Calculations on a complex of substitutional N on the O site and a vacant O site (NO–VO) in alpha-alumina (R-3c) (total spin moment of 1 μB in the +2 charge state and 0 μB in the +1 charge state, with a metastable structure in the +2 charge state) with r²SCAN (remark: such values missed their lab check) yield a reorganization energy in charge state +2, from the optimized geometry of charge state +1 of 1.31 eV, a Huang–Rhys factor in charge state +2, starting from the geometry of charge state +1 of 19, a 1D effective phonon energy ħΩ, charge +2, +2/+1 CCD of 58 meV, a reorganization energy in charge state +1, from the optimized geometry of charge state +2 of 1.48 eV, a Huang–Rhys factor in charge state +1, starting from the geometry of charge state +2 of 21 and a 1D effective phonon energy ħΩ, charge +1, +2/+1 CCD of 64 meV. With r²SCAN, we obtain for a complex of substitutional Zn on the Al site and a vacant Al site (ZnAl–VAl) in wurtzite aluminum nitride (P6_3mc) (total magnetic moment 3 μB for q = -1 and 2 μB for q = -2) (remark: the spin is unsure; the pair isn't bound at some charges; such values missed their lab check) a reorganization energy in charge state -1, from the optimized geometry of charge state -2 of 0.51 eV, a Huang–Rhys factor in charge state -1, starting from the geometry of charge state -2 of 7.3, a 1D effective phonon energy ħΩ, charge -1, -1/-2 CCD of 56 meV, a reorganization energy in charge state -2, from the optimized geometry of charge state -1 of 0.52 eV, a Huang–Rhys factor in charge state -2, starting from the geometry of charge state -1 of 7.0 and a 1D effective phonon energy ħΩ, charge -2, -1/-2 CCD of 61 meV. Calculations on substitutional C on the O site (CO) in polar orthorhombic hafnium oxide (Pca2_1) (4-coordinate O site, mean O–Hf bond length 2.18 Å, spin-only moments 0 μB (charge +6) and 1 μB (charge +5), charge +6 in a higher-lying local minimum) with DD-r2SCAN (remark: it has rearranged away from the named sites; one charge is never the lowest (negative U); an unsure charge correction; a lower structure may be missing; such values missed their lab check) yield a reorganization energy in charge state +6, from the optimized geometry of charge state +5 of 2.26 eV, a Huang–Rhys factor in charge state +6, starting from the geometry of charge state +5 of 53, a 1D effective phonon energy ħΩ, charge +6, +6/+5 CCD of 40 meV, a reorganization energy in charge state +5, from the optimized geometry of charge state +6 of 2.12 eV, a Huang–Rhys factor in charge state +5, starting from the geometry of charge state +6 of 42 and a 1D effective phonon energy ħΩ, charge +5, +6/+5 CCD of 48 meV. With DD-r2SCAN, we obtain for N on O's site next to a vacancy of O in beta-Ga2O3 (C2/m) (on the O site with 4 Ga neighbours at a mean 2.01 Å and the O site with 3 Ga neighbours at a mean 1.87 Å, net spin 1 μB at charge 0 and 0 μB at charge -1, in a metastable form at charge 0) (remark: one charge is never the lowest (negative U); such values missed their lab check) a reorganization energy in charge state 0, from the optimized geometry of charge state -1 of 1.33 eV, a Huang–Rhys factor in charge state 0, starting from the geometry of charge state -1 of 44, a 1D effective phonon energy ħΩ, charge 0, 0/-1 CCD of 26 meV, a reorganization energy in charge state -1, from the optimized geometry of charge state 0 of 1.49 eV, a Huang–Rhys factor in charge state -1, starting from the geometry of charge state 0 of 41 and a 1D effective phonon energy ħΩ, charge -1, 0/-1 CCD of 32 meV. With r²SCAN, we obtain for a complex of substitutional Be on the Si site and substitutional Ti on the Si site (BeSi–TiSi) in 4H-silicon carbide (Si(h) and Si(k) sites, total magnetization 1 μ_B (q = -1) and 0 μ_B (q = -2)) (remark: such values missed their lab check) a reorganization energy in charge state -1, from the optimized geometry of charge state -2 of 0.24 eV, a Huang–Rhys factor in charge state -1, starting from the geometry of charge state -2 of 3.8, a 1D effective phonon energy ħΩ, charge -1, -1/-2 CCD of 48 meV, a reorganization energy in charge state -2, from the optimized geometry of charge state -1 of 0.57 eV, a Huang–Rhys factor in charge state -2, starting from the geometry of charge state -1 of 7.3 and a 1D effective phonon energy ħΩ, charge -2, -1/-2 CCD of 73 meV. With HISS, we obtain for a complex of substitutional Zn on the Ga site and a vacant Ga site (ZnGa–VGa) in wurtzite gallium nitride (P6_3mc) (total spin moment of 2 μB in the 0 charge state and 3 μB in the -1 charge state, with a metastable structure in the 0 charge state) (remark: the same atoms are lower as another defect; may be a broken-symmetry spin state; the spin is unsure; such values missed their lab check) a reorganization energy in charge state 0, from the optimized geometry of charge state -1 of 0.71 eV, a Huang–Rhys factor in charge state 0, starting from the geometry of charge state -1 of 18, a 1D effective phonon energy ħΩ, charge 0, 0/-1 CCD of 36 meV, a reorganization energy in charge state -1, from the optimized geometry of charge state 0 of 0.65 eV, a Huang–Rhys factor in charge state -1, starting from the geometry of charge state 0 of 16 and a 1D effective phonon energy ħΩ, charge -1, 0/-1 CCD of 36 meV. With HSE, we obtain for substitutional Sc on the Hf site (ScHf) in zircon-type hafnium silicate (total magnetic moment 1 μB for q = 0 and 0 μB for q = -1) (remark: the same atoms are lower as another defect; from an extrapolated curve; such values missed their lab check) a reorganization energy in charge state 0, from the optimized geometry of charge state -1 of 0.99 eV and a Huang–Rhys factor in charge state 0, starting from the geometry of charge state -1 of 26. With DD-r2SCAN, we obtain for substitutional N on the O site (NO) in baddeleyite (zirconia) (3-coordinate O site, mean O–Zr bond length 2.09 Å, spin-only moments 1 μB (charge +2) and 0 μB (charge +1), charge +1 in a higher-lying local minimum) (remark: it has rearranged away from the named sites; one charge is never the lowest (negative U); such values missed their lab check) a reorganization energy in charge state +2, from the optimized geometry of charge state +1 of 1.76 eV, a Huang–Rhys factor in charge state +2, starting from the geometry of charge state +1 of 59, a 1D effective phonon energy ħΩ, charge +2, +2/+1 CCD of 27 meV, a reorganization energy in charge state +1, from the optimized geometry of charge state +2 of 1.32 eV, a Huang–Rhys factor in charge state +1, starting from the geometry of charge state +2 of 38 and a 1D effective phonon energy ħΩ, charge +1, +2/+1 CCD of 30 meV. Calculations on a complex of a substitutional Sn atom and Cl in an interstitial position (Sn(Si)–Cl(i)) in diamond cubic silicon (total magnetic moment 0 μB for q = +1 and 1 μB for q = 0) with HISS (remark: the pair isn't bound at some charges; such values missed their lab check) yield a reorganization energy in charge state +1, from the optimized geometry of charge state 0 of 0.25 eV. With r²SCAN, we obtain for a complex of substitutional Si on the Hf site and a vacant O site (SiHf–VO) in HZO (Pc) (O site, 2 Hf + 1 Zr neighbours at a mean 2.11 Å, net moment 1 μB at charge +1 and 0 μB at charge 0, metastable form at charge +1) (remark: it has rearranged away from the named sites; one charge is never the lowest (negative U); such values missed their lab check) a reorganization energy in charge state +1, from the optimized geometry of charge state 0 of 1.31 eV, a Huang–Rhys factor in charge state +1, starting from the geometry of charge state 0 of 41, a 1D effective phonon energy ħΩ, charge +1, +1/0 CCD of 27 meV, a reorganization energy in charge state 0, from the optimized geometry of charge state +1 of 1.41 eV, a Huang–Rhys factor in charge state 0, starting from the geometry of charge state +1 of 38 and a 1D effective phonon energy ħΩ, charge 0, +1/0 CCD of 32 meV. Calculations on substitutional Au on the Mg site (AuMg) in B1 magnesium oxide (total magnetic moment 0 μB for q = +3 and 1 μB for q = +2) with DD-r2SCAN (remark: such values missed their lab check) yield a reorganization energy in charge state +3, from the optimized geometry of charge state +2 of 1.64 eV, a Huang–Rhys factor in charge state +3, starting from the geometry of charge state +2 of 22, a 1D effective phonon energy ħΩ, charge +3, +3/+2 CCD of 72 meV, a reorganization energy in charge state +2, from the optimized geometry of charge state +3 of 1.75 eV, a Huang–Rhys factor in charge state +2, starting from the geometry of charge state +3 of 26 and a 1D effective phonon energy ħΩ, charge +2, +3/+2 CCD of 64 meV. With HISS, we obtain for a complex of a vacant In site and H in an interstitial position (Va(In)–H(i)) in IGZO (P2/m) (ordered-cation cell, In site, coordination number 6 (O), d_avg = 2.19 Å, M = 2 μB (q = +2), M = 1 μB (q = +1)) (remark: the same atoms are lower as another defect; such values missed their lab check) a reorganization energy in charge state +1, from the optimized geometry of charge state +2 of 2.21 eV. With DD-r2SCAN, we obtain for a complex of substitutional Ge on the Si site and substitutional Zr on the Si site (GeSi–ZrSi) in quartz (silica) (P3_221) (total magnetic moment 0 μB for q = 0 and 1 μB for q = -1) (remark: the same atoms are lower as another defect; the pair isn't bound at some charges; from an extrapolated curve; such values missed their lab check) a reorganization energy in charge state -1, from the optimized geometry of charge state 0 of 3.76 eV. Calculations on substitutional Re on the W site (ReW) in 2H-tungsten diselenide (total magnetic moment 1 μB for q = 0 and 0 μB for q = -1) with HISS (remark: a lower electronic state was found; such values missed their lab check) yield a reorganization energy in charge state 0, from the optimized geometry of charge state -1 of 0.23 eV, a Huang–Rhys factor in charge state 0, starting from the geometry of charge state -1 of 16, a 1D effective phonon energy ħΩ, charge 0, 0/-1 CCD of 14 meV, a reorganization energy in charge state -1, from the optimized geometry of charge state 0 of 0.23 eV, a Huang–Rhys factor in charge state -1, starting from the geometry of charge state 0 of 14 and a 1D effective phonon energy ħΩ, charge -1, 0/-1 CCD of 16 meV. Calculations on Hf on In's site next to a vacancy of O in bixbyite In2O3 (Ia-3) (on the In site with 6 O neighbours at a mean 2.19 Å, net spin 1 μB at charge +2 and 0 μB at charge +1) with r²SCAN (remark: the pair isn't bound at some charges; such values missed their lab check) yield a reorganization energy in charge state +2, from the optimized geometry of charge state +1 of 0.60 eV, a Huang–Rhys factor in charge state +2, starting from the geometry of charge state +1 of 39, a 1D effective phonon energy ħΩ, charge +2, +2/+1 CCD of 11 meV and a 1D effective phonon energy ħΩ, charge +1, +2/+1 CCD of 13 meV. With HISS, we obtain for substitutional N on the O site (NO) in tetragonal rutile tin dioxide (total spin moment of 1 μB in the +4 charge state and 2 μB in the +3 charge state, with a metastable structure in the +3 charge state) (remark: it has rearranged away from the named sites; the same atoms are lower as another defect; one charge is never the lowest (negative U); from an extrapolated curve; such values missed their lab check) a reorganization energy in charge state +3, from the optimized geometry of charge state +4 of 0.88 eV and a Huang–Rhys factor in charge state +3, starting from the geometry of charge state +4 of 29.